Calculated properties

DFT-r2SCAN run on CdZnSi₂As₄ (I4̄) finished: calculated energy gap = 1.30 eV
DFT-r2SCAN run on IrPS (Pca2₁), temperature: 300 finished: r2SCAN-BTE phonon thermal conductivity at 300 K, maximised over all directions = 53.52 W/m·K, lattice contribution to the thermal conductivity at 300 K (directional average, single isotope per element, r2SCAN + BTE) = 51.31 W/m·K, fractional four-phonon contribution to the inverse lifetime of heat-carrying phonons at 300 K from Boltzmann transport theory at the r2SCAN level = 2.3 %, phonon mean-free-path at a normalised accumulated thermal conductivity of 0.5 at 300 K (Peierls–Boltzmann equation, r²SCAN) = 264.2 nm, r2SCAN-BTE κ_l ∥ a at 300 K = 52.65 W/m·K, component of the lattice thermal conductivity tensor along b at 300 K (DFT-r2SCAN, BTE) = 45.07 W/m·K
DFT-r2SCAN run on lithium metavanadate (R3c) finished: average volume per atom = 9.4 Å3/atom
DFT-r2SCAN run on ZnSc₂S₄ thiospinel finished: average volume per atom = 20.7 Å3/atom
DFT-r2SCAN run on Li₂CuNbSe₂S₂ (Cmm2) finished: magnetic moment per atom = 0.00 μB/atom
r²SCAN+rVV10 run on Ti2Co2SnTe (P-4m2) finished: ΔE_f = -0.56 eV atom⁻¹
DFT-PBEsol run on BaMgBe4 (P6/mmm), (10-11) surface finished: γ_surf = 0.95 J m⁻²
DFT-r2SCAN run on NiMn₄N₅ (R3̄m) finished: crystallographic density D_x = 6.42 g/cm^3, energy of cohesion = 4.56 eV atom⁻¹, DOS at E_F = 0.291 per eV per atom
HSE06+D3 run on BaCdZnSb₂ (Pnma) finished: calculated minimum direct band gap = 0.43 eV
DFT-r2SCAN run on YAl3Ge3 (R-3) finished: average volume per atom = 21.9 Å3/atom
DFT-HSE06 run on GaGe₂SbTe₆ (P3̄1c) finished: calculated energy gap = 0.78 eV
HSEsol run on Tc2GaAlSi2 (C2) finished: ε_∞ = 20.62, lowest optical phonon frequency ω_opt(Γ) = 136 cm-1, highest Γ-point phonon frequency including LO–TO splitting = 477 cm-1
DFT-r2SCAN run on Ba₂Os₃IrB₄ (P4̄m2) (remark: the magnetic order is undecided) finished: magnetic moment per atom = 0.00 μB/atom
DFT-r2SCAN run on AuAlSeS (R3m) finished: calculated energy gap = 1.65 eV
DFT-r2SCAN run on GdB3O6 (R3c) finished: ΔE_f = -2.86 eV atom⁻¹
r²SCAN's bands fitted to HSE06's (with spin-orbit coupling) run on Cu₂AuVSe₄ (P3₁), temperature: 600, bands: hse06, doping: 19 finished: bandgap of the input band structure (HSE06 with spin-orbit coupling, negative if the bands overlap) = 1.58 eV
r²SCAN, of the electrons alone, at long wavelengths run on Cs₃Nb₂SbO₆F₆ (P2/c) finished: birefringence = 0.304, optical refractive index = 1.838
r²SCAN+rVV10 run on HgPtO2 (C2/m) finished: magnetic moment per atom = 0.00 μB/atom
r²SCAN+rVV10 run on HgCd₂BeTe₄ (Pmn2₁) finished: shear modulus = 18 GPa, elastic modulus (E) = 47 GPa
DFT-HSE06 run on KAsP₂O₇ (P2₁/c) finished: calculated minimum direct band gap = 6.66 eV, calculated E_g^SOC = 6.65 eV
r²SCAN+U with independent particles and r²SCAN+U's gap, at long wavelengths run on Ba2CuO3 (C2/m) finished: long-wavelength birefringence in the independent-particle approximation = 2.437, index of refraction n(λ → ∞) at the independent-particle level = 3.19
AMSET without the carriers' screening of phonons (r²SCAN's bands fitted to HSE06's, with spin-orbit coupling) run on full-Heusler Fe₂TaAl, temperature: 300, bands: hse06, carriers: electrons, doping: 19 finished: Seebeck coefficient calculated with AMSET at 300 K and an electron concentration of 10¹⁹ cm⁻³ = -197 μV/K, peak n-type thermoelectric power factor S²σ at 300 K from AMSET = 27.8 μW/(cm K²), maximum n-type power factor along the best axis at 300 K (AMSET) = 27.8 μW/(cm K²), AMSET n-type PF_best/PF_worst at 300 K and the optimal doping for the best axis = 1.0, peak n-type ZT at 300 K with an assumed lattice thermal conductivity = 0.61
DFT-r2SCAN run on LaHfN2 (R-3m) finished: magnetic moment per atom = 0.00 μB/atom
DFT-HSE06 run on orthorhombic indium monosulfide, carriers: holes finished: smallest principal hole effective mass (HSE06) = 0.31 m₀, m_h* in the heaviest direction (HSE06) = 1.03 m₀, assured HSE06 hole DOS effective mass = 0.83 m₀, N_v*K* for holes (HSE06) = 2.2, assured p-type complexity factor at the HSE06 level = 2.2, smallest HSE06 direct gap between the top two valence bands near the band edge = 0.60 eV